Simulation summary

RuCuAl2 in P4/mmm (-3% biaxial strain in the (100) plane, other dimensions held) was studied in GGA-PBEsol, where its DOS near EF (about ±0.2 eV) equals 0.287 states/eV per atom, its average band velocity magnitude at EF equals 6.748 10⁵ m/s, its ΔE vs. the undeformed cell equals 29.90 meV/atom and its ⟨σ∥⟩ (tension positive) equals -13.31 GPa.